Within PBEsol+DMFT at 600 K with a fixed double counting, Fe5Co4Ge in C2/m is found to have a magnetic ions' share of the states at the poorer edge of the gap by DMFT, taken as 0 if there is no gap or a wide band sets it of 0.00 %. Within r²SCAN, Na2MgCl4 in Pbam is found to have a magnetic moment of 0.00 μB/atom. Within r²SCAN, Mg2CdSe3 in Cc is found to have a shear modulus of 17 GPa and a Young's modulus of 45 GPa. Within r²SCAN, GeTi2Zr in Cmcm, no. 63 is found to have a bulk modulus of 126 GPa. Within r²SCAN, Ruddlesden-Popper barium orthostannate in I4/mmm, no. 139 is found to have a shear modulus of 56 GPa and a Young's modulus of 144 GPa. Within r²SCAN, GeSi2Tb5 in I4/mcm, no. 140 is found to have a volume of 24.4 Å³/atom. AlFe5Mn2 in P4/mmm, no. 123 (j: 0.85, double counting: fixed, bands: pbesol, kelvin: 600) was studied in PBEsol+DMFT at 600 K with J = 0.85 eV and a fixed double counting, paramagnetic, where its paramagnet's gap by DMFT equals 0.0 eV, its paramagnet's largest lasting local moment along one axis by DMFT equals 3.03 μB and its largest instantaneous local moment along one axis by DMFT equals 3.31 μB. Mg4CdSe5 in R3m was studied in HSE06, where its theoretical least direct gap equals 2.64 eV, its density equals 3.73 g/cm³ and its energy above competing phases equals 6 meV/atom.